DFT results

H/Si(111), reaction SiCl4(g) + H* → SiCl3* + HCl(g) (exchange with a surface group; the two bonds swap partners) at a surface Si atom, simulation box cross-sectional area: 1.15 nm2 by HSE06-D3(BJ)//r2SCAN+rVV10 (remark: its k-points omit Γ, so the gap may be too wide) => calculated electronic gap of the thin slab model with its surface states prior to the reaction step 1.68 eV, position of the slab's highest filled level on the vacuum scale prior to the reaction step -5.24 eV, slab LUMO energy relative to vacuum before the reaction step -3.56 eV, calculated gap between the highest occupied and lowest unoccupied levels of the thin slab at the transition state (surface states included) 1.66 eV, calculated final-state band gap Eg of the thin slab (with surface states, without any gas-phase product) 1.68 eV, E_HOMO − E_vac of the slab after the reaction step with any gaseous product removed -5.58 eV
Mo((CH3)3CN)2(CH3NCH2)(N(CH3)2) adsorbed on Mo(110) precovered with 14.3 Si per nm², slab area 1.75 × 10⁻¹⁴ cm² per cell by r2SCAN+rVV10//rev-vdW-DF2 (remark: the same calculation in rev-vdW-DF2 missed its lab check on clean surfaces; the surface itself rearranges; an adsorbed state may be short-lived) => formation energy w.r.t. Mo(s) + CH4(g) + NH3(g) + H2(g) 9.46 eV, ΔE_ads relative to the clean surface (positive = weaker adsorption) 2.89 eV
β-Si3N4(0001) with 6.0 NH2 and 6.0 NH per nm², band of the symmetric N-H stretch of weakly hydrogen-bonded NH2 bonded to Si (2 modes per cell) at the reacting site after the step N-MoF5* + N2H4 → N-MoF4(NHNH2)* + HF (earlier: MoF6 binds at N-H and loses F as HF; one surface proton had also moved), 1.5 nm² cell by GGA-PBEsol (remark: not checked against measurements; the product may have lower forms) => integrated IR absorption intensity per cell, polarised along the surface normal 0.5 km/mol
amorphous SiO2 with a surface OH concentration of 4.1 × 10¹⁴ cm⁻², etch step (*O)2Si(OH)2 + HF(g) + H2O(g) → (*O)2SiF(OH) + H2O(g) + H2O(g) (HF replacing OH, with H2O as the proton's relay), Si site with initial Si–O bond lengths of 1.60, 1.63, 1.64 and 1.64 Å, cell area 1.45 nm² by r2SCAN+rVV10 (remark: this method missed its lab check on barriers; one patch of a glass that a learned potential made; one site of one small amorphous model; the surface is metastable, as it has a lower form) => E(TS) − E(adsorbed state) 0.58 eV, transition-state energy vs. reactants at infinite separation -0.83 eV, energy barrier of the back reaction from the adsorbed products 0.35 eV, maximum energy climb along the path through desorption, from any state to a later one 1.18 eV
gaseous Ir(MeCp)(C4H6), name: (butadiene)(methylcyclopentadienyl)iridium by ωB97M-V//ωB97X-D3(BJ) (remark: not checked against measurements; the ion is at best metastable) => AEA (anion rearranges) -0.73 eV, vertical detachment energy of the rearranged anion 1.32 eV
H_i in a-In-Ga-Zn-O (In:Ga:Zn = 3:2:1), per-site values, averaged by HISS (remark: a learned potential made the glass; not checked against measurements; only 14 of 32 sites gave a value; in r2SCAN it would probably ionise first at some sites; a larger cell would probably lower r2SCAN's barrier at some sites) => lowest elementary-step barrier for H leaving a metal to become a hydroxyl, charge -1 1.13 eV
dissociative electron attachment to gas-phase CrO2(OH)2 yielding O⁻ and CrO(OH)2 by B2GP-PLYP-D3(BJ)//ωB97X-D3(BJ) (remark: not checked against measurements; the double hybrid and the other functionals disagree; spin-contaminated) => 0 K thermochemical threshold energy 4.64 eV
Ru(0001)-p(2×2)-O (θ = 1/4, hcp sites), C atom (bonded to H, 2 C and Co; one of 9 alike) of intact adsorbed CoCp2, adsorbate coverage of 0.99 per nm² by r2SCAN ΔSCF on r2SCAN+rVV10 geometries (remark: its lab check passed, but had no case like this; the hole is probably overscreened in this small cell) => C 1s binding energy (referenced to the Fermi level, calibrated to one measured line) 285.39 eV
gaseous Ni(C2H4)(CO), name: carbonyl(ethylene)nickel by CCSD(T)//ωB97X-D3(BJ) (remark: not checked against measurements; spin-contaminated) => adiabatic electron affinity EA_ad 0.32 eV, vertical detachment energy of the anion 0.50 eV
gas-phase reaction Ti(NMe2)3(OMe) → Ti(NMe2)3 + OMe by PBE0-D3(BJ) (remark: not checked against measurements) => bond strength as the dissociation enthalpy at T = 298 K 414.5 kJ mol⁻¹, reaction entropy at 298 K and 1 bar 148 J/(mol K)
a-HfO2 on a-InGa3Zn2O8, O atom (bonded to 3 Hf at 2.10 to 2.12 Å; 1.7 Å into the amorphous HfO2 from the interface) in a stack by HSE06 ΔSCF (remark: atoms' shifts narrowly missed their lab check; one small model of the interface; includes this model's interface dipole) => EB − ⟨EB⟩ for O 1s (average taken inside the amorphous InGa3Zn2O8) -0.47 eV
180° domain wall on the (11-20) plane in wurtzite BeO, armchair inversion domain wall, biaxial strain of +2% normal to the polar axis by LDA on r2SCAN+rVV10 geometries (remark: not checked against measurements) => domain wall formation energy (DWE) 258.4 mJ/m², domain-wall migration barrier per unit area 272.9 mJ/m²
amorphous InZnO_x (In/Zn = 1/3), Zn atom (bonded to 4 O; 3.39 Å from the defect) at an O vacancy holding two H (charge +2; as one H on metal and a hydroxyl; the missing O was bonded to 1 In and 3 Zn; nearest metals Zn at 2.0 Å, Zn at 2.3 Å, Zn at 2.4 Å, In at 2.4 Å and Zn at 3.2 Å) by HSE06 on r2SCAN geometries (remark: such values missed their lab check; a learned potential made the glass) => ⁶⁷Zn C_Q 39.7 MHz
CH3N(CH2)NH2* → CH3N(CH)NH2* + H* on Rh(111) by optB88-vdW//rev-vdW-DF2 (remark: not checked against measurements) => energy of reaction with all species adsorbed separately 0.04 eV
F-terminated bixbyite In2O3(111) (fluorinated, 3.4 bridging F nm⁻²) with an additional 1.1 HF nm⁻² adsorbed, removal of one surface atom as H2O(g), periodic surface cell, 1.78 nm² in area by HSE06//r2SCAN+rVV10 (remark: not checked against measurements; a rebuilt layer, which a real surface needn't reach; an upper bound) => E_rem, lowest value among the sites found, any ligands sourced from the surface 1.23 eV
bimolecular oxidative-addition reaction between Ru(CH2CHCHCH2)(CO)2(g) and H2(g) producing RuH2(CH2CHCHCH2)(CO)2(g) by PW6B95-D3(BJ) on a saddle from the learned potential OrbMol-v2 (remark: not checked against measurements; DFT didn't confirm this saddle) => TS electronic energy relative to the isolated reactants (singlet surface, step 2 of 2) -50.8 kJ mol⁻¹
TaN (tantalum mononitride) (space group P-6m2), WC-type, equibiaxial tensile strain in the (0001) plane, relaxed along the plane normal by r2SCAN meta-GGA => Ta-N bond length (most elongated bond) under a biaxial strain of 10% 2.334 Å, Ta-N bond length (most elongated bond) under a biaxial strain of 12% 2.359 Å, Ta-N bond length (most elongated bond) under a biaxial strain of 14% 2.384 Å
m-HfO2 (space group P21/c) with uncompensated oxygen vacancies at 3.12% of oxygen sites, in-plane lattice fixed to that of the (001)-oriented polar phase under -2% biaxial strain, own lowest-energy orientation, Hf32O62 supercell by DFT-LDA (remark: not checked against measurements) => εr^S (static, mean) 17.2, clamped out-of-plane static dielectric constant with the long axis normal to the film and the 2-fold axis in-plane 14.5, mean electronic dielectric constant 5.60, smallest principal component of the clamped static dielectric tensor 14.3, intermediate principal static κ at fixed strain 18.1, largest principal low-frequency dielectric constant, clamped (fixed strain) 19.2
amorphous Ta2O5 with 4.7 OH per nm², reaction C6H6N* + H2 → aniline + H* at a full inhibitor layer of aniline (bound by aniline + OH* → C6H6N* + H2O; 3.9 per nm²), 1.27 nm² cell, gas at 10 Pa by transition-state theory on optB88-vdW//r2SCAN+rVV10 (remark: r2SCAN+rVV10 missed its lab check on layers' densities and losses; one patch of a glass that a learned potential made; the loss may only thin the layer; the slab has a lower form) => log10 of the site-normalised net rate (s⁻¹) at 150 °C, parallel reactions not considered -13.4, log10 of the site-normalised net rate (s⁻¹) at 250 °C, parallel reactions not considered -10.2, log10 of the site-normalised net rate (s⁻¹) at 350 °C, parallel reactions not considered -8.1, log10 of the site-normalised net rate (s⁻¹) at 450 °C, parallel reactions not considered -6.6
Pb3AgZr5 (space group P6_3/mcm), geometry optimized at the r²SCAN level by LAK => average Fermi velocity 2.85 ×10⁵ m/s
a-InGaZnO4 with an OH site density of 6.9 sites/nm², reaction HfCl4 → HfCl4* (between the inhibitors) at a full inhibitor layer of (dimethylamino)trimethylsilane (bound by SiMe3(NMe2) + H* → SiC3H9* + C2H7N; 3.4 per nm²), less one molecule per cell,, 1.16 nm² surface unit cell, gas-phase pressure of 10 Pa by transition-state theory on rev-vdW-DF2//r2SCAN+rVV10 (remark: not checked against measurements; from a constrained structure, not a true saddle; one patch of a glass that a learned potential made; the slab has a lower form; the top may be a constrained point on the way into the layer; with estimated vibrations) => log10 of the site-normalised net rate (s⁻¹) at 150 °C, parallel reactions not considered -1.6, log10 of the site-normalised net rate (s⁻¹) at 250 °C, parallel reactions not considered -1.4, log10 of the site-normalised net rate (s⁻¹) at 350 °C, parallel reactions not considered -1.3
gaseous PtCl2, at 10 Pa with 100 Pa N2 as the bath gas by unimolecular rate theory on ωB97M(2)//PBE0-D3(BJ) (remark: the same calculation in ωB97M-V missed its lab check on main-group rates; spin-orbit coupling is treated only roughly; the program warned about an electronic state) => decadic logarithm of the maximum total rate coefficient for single-step unimolecular decomposition in s⁻¹ at 100 °C -35.7, decadic logarithm of the maximum total rate coefficient for single-step unimolecular decomposition in s⁻¹ at 200 °C -25.9, decadic logarithm of the maximum total rate coefficient for single-step unimolecular decomposition in s⁻¹ at 300 °C -19.6, decadic logarithm of the maximum total rate coefficient for single-step unimolecular decomposition in s⁻¹ at 400 °C -15.2
gaseous RuCl2Br2, name: dibromodichlororuthenium by B2GP-PLYP-D3(BJ)//ωB97X-D3(BJ) => relative electronic energy of the triplet (singlet = 0) 0.32 eV, electronic energy of the S = 2 state with respect to the S = 0 state 0.33 eV
amorphous In-Ga oxide (In:Ga = 1:2), H on metal at an O vacancy holding one H (charge -1; with two electrons trapped on metals) by LAK on r2SCAN geometries (remark: such values missed their lab check, which had only other elements; a learned potential made the glass; some sites may ionize in a larger cell; most sites are probably less stable than at charge +1) => absolute ²H quadrupole coupling constant C_Q, averaged over 5 sites 0.072 MHz, minimum magnitude of the ²H quadrupolar coupling constant C_Q over 5 sites 0.045 MHz, maximum magnitude of the ²H quadrupolar coupling constant C_Q over 5 sites 0.087 MHz, standard deviation (1σ) of the magnitude of the ²H quadrupolar coupling constant C_Q over 5 sites 0.020 MHz